Simulation summary

| Compound | Space group | Theory | Result | observed |
|---|---|---|---|---|
| Zr3GeO8 | I-42m, #121 | a calculation of effective masses (r²SCAN on HSE06's structure, without spin-orbit coupling) | electron density-of-states effective mass 2.72 m₀; density of states effective mass of holes mdh 4.14 m₀; mean hole effective mass mh* 2.62 m₀; smallest splitting between the lowest and next conduction bands near the conduction band minimum 0.00 eV; minimum directional electron effective mass 1.13 m₀; heaviest principal electron mass 3.84 m₀ | - |
| N-diniobium pentoxide | C2/m, #12 | a calculation of effective masses (r²SCAN on HSE06's structure, without spin-orbit coupling) | electron density-of-states effective mass 0.83 m₀; density of states effective mass of holes mdh 9.60 m₀; mean hole effective mass mh* 11.28 m₀; smallest splitting between the lowest and next conduction bands near the conduction band minimum 0.11 eV; minimum directional electron effective mass 0.41 m₀; heaviest principal electron mass 1.66 m₀ | Nb2O5 (phase not stated): electron mass = 3 m_e (density-of-states) |
| ordered Mg0.5Cd0.5Br2 | R-3m, #166 | r²SCAN+rVV10 | electron density-of-states effective mass 0.37 m₀; density of states effective mass of holes mdh 6.78 m₀; smallest splitting between the lowest and next conduction bands near the conduction band minimum 1.55 eV; minimum directional electron effective mass 0.33 m₀; heaviest principal electron mass 0.49 m₀; absolute CBM offset between spin channels 0.00 eV | - |
| ordered In0.5Al0.5Te | I4/mcm, #140 | a calculation of effective masses (r²SCAN on HSE06's structure, without spin-orbit coupling) | electron density-of-states effective mass 0.39 m₀; density of states effective mass of holes mdh 0.74 m₀; mean hole effective mass mh* 0.36 m₀; smallest splitting between the lowest and next conduction bands near the conduction band minimum 1.86 eV; minimum directional electron effective mass 0.39 m₀; heaviest principal electron mass 0.40 m₀ | - |
| CaMg2P2 | P-3m1 | r²SCAN+rVV10, without spin-orbit coupling, at 300 K | electron density-of-states effective mass 1.63 m₀; density of states effective mass of holes mdh 0.63 m₀ | - |
| CdSb2O6 | P-31m, #162 | r2SCAN | electron density-of-states effective mass 0.27 m₀; density of states effective mass of holes mdh 12.73 m₀; smallest splitting between the lowest and next conduction bands near the conduction band minimum 4.05 eV; minimum directional electron effective mass 0.26 m₀; heaviest principal electron mass 0.31 m₀; absolute CBM offset between spin channels 0.00 eV | - |
| ZnZrCl6 | P-31c, #163 | r²SCAN+rVV10 | electron density-of-states effective mass 3.69 m₀; density of states effective mass of holes mdh 13.89 m₀; smallest splitting between the lowest and next conduction bands near the conduction band minimum 0.00 eV; minimum directional electron effective mass 2.81 m₀; heaviest principal electron mass 12.04 m₀; absolute CBM offset between spin channels 0.00 eV | - |
| benitoite-type BaSi4O9 | - | r2SCAN | electron density-of-states effective mass 0.63 m₀; density of states effective mass of holes mdh 6.39 m₀; smallest splitting between the lowest and next conduction bands near the conduction band minimum 0.96 eV; minimum directional electron effective mass 0.44 m₀; heaviest principal electron mass 0.80 m₀; absolute CBM offset between spin channels 0.00 eV | - |
| MgGaAlTe4 | I-4, #82 | a calculation of effective masses (r²SCAN on HSE06's structure, without spin-orbit coupling) | electron density-of-states effective mass 0.39 m₀; density of states effective mass of holes mdh 3.80 m₀; mean hole effective mass mh* 1.01 m₀; smallest splitting between the lowest and next conduction bands near the conduction band minimum 0.87 eV; minimum directional electron effective mass 0.36 m₀; heaviest principal electron mass 0.44 m₀ | - |
| Hf2(CN2)N2 | P-3m1 | a calculation of effective masses (r²SCAN on HSE06's structure, without spin-orbit coupling) | electron density-of-states effective mass 1.79 m₀; density of states effective mass of holes mdh 4.14 m₀; mean hole effective mass mh* 1.36 m₀; smallest splitting between the lowest and next conduction bands near the conduction band minimum 1.18 eV; minimum directional electron effective mass 0.64 m₀; heaviest principal electron mass 4.06 m₀ | - |
| ordered Ba0.25Sr0.75O | Pm-3m, #221 | r²SCAN+rVV10 | electron density-of-states effective mass 1.19 m₀; density of states effective mass of holes mdh 5.70 m₀; smallest splitting between the lowest and next conduction bands near the conduction band minimum 0.00 eV; minimum directional electron effective mass 0.52 m₀; heaviest principal electron mass 0.52 m₀; absolute CBM offset between spin channels 0.00 eV | - |
| Ca7Mo4O19 | C2/m, #12 | a calculation of effective masses (r²SCAN on HSE06's structure, without spin-orbit coupling) | electron density-of-states effective mass 2.13 m₀; density of states effective mass of holes mdh 6.77 m₀; mean hole effective mass mh* 5.21 m₀; smallest splitting between the lowest and next conduction bands near the conduction band minimum 0.01 eV; minimum directional electron effective mass 0.55 m₀; heaviest principal electron mass 9.94 m₀ | - |
| ordered Hf0.5Zr0.5S3 | Pm, #6 | r²SCAN+rVV10 | electron density-of-states effective mass 1.46 m₀; density of states effective mass of holes mdh 2.19 m₀; smallest splitting between the lowest and next conduction bands near the conduction band minimum 0.56 eV; minimum directional electron effective mass 0.33 m₀; heaviest principal electron mass 14.52 m₀; absolute CBM offset between spin channels 0.00 eV | - |
| SrBi2O6 | P-31m, #162 | r2SCAN | electron density-of-states effective mass 0.43 m₀; density of states effective mass of holes mdh 8.60 m₀; smallest splitting between the lowest and next conduction bands near the conduction band minimum 2.16 eV; minimum directional electron effective mass 0.40 m₀; heaviest principal electron mass 0.55 m₀; absolute CBM offset between spin channels 0.00 eV | - |
| Sr4AsI5 | C2/m, #12 | a calculation of effective masses (r²SCAN on HSE06's structure, without spin-orbit coupling) | electron density-of-states effective mass 1.37 m₀; density of states effective mass of holes mdh 2.41 m₀; mean hole effective mass mh* 1.29 m₀; smallest splitting between the lowest and next conduction bands near the conduction band minimum 0.26 eV; minimum directional electron effective mass 0.47 m₀; heaviest principal electron mass 0.79 m₀ | - |
| 2H-cadmium diiodide | - | r²SCAN+rVV10 | electron density-of-states effective mass 1.90 m₀; density of states effective mass of holes mdh 5.06 m₀; smallest splitting between the lowest and next conduction bands near the conduction band minimum 2.52 eV; minimum directional electron effective mass 0.43 m₀; heaviest principal electron mass 1.03 m₀; absolute CBM offset between spin channels 0.00 eV | - |
| Sr3InP3 | Pnma | r²SCAN+rVV10 | electron density-of-states effective mass 0.61 m₀; density of states effective mass of holes mdh 0.83 m₀; smallest splitting between the lowest and next conduction bands near the conduction band minimum 0.00 eV; minimum directional electron effective mass 0.16 m₀; heaviest principal electron mass 2.17 m₀; absolute CBM offset between spin channels 0.00 eV | - |
| ZrNbO4F | P2221, #17 | a calculation of effective masses (r²SCAN on HSE06's structure, without spin-orbit coupling) | electron density-of-states effective mass 3.56 m₀; density of states effective mass of holes mdh 2.77 m₀; mean hole effective mass mh* 2.04 m₀; smallest splitting between the lowest and next conduction bands near the conduction band minimum 0.08 eV; minimum directional electron effective mass 0.90 m₀; heaviest principal electron mass 33.98 m₀ | - |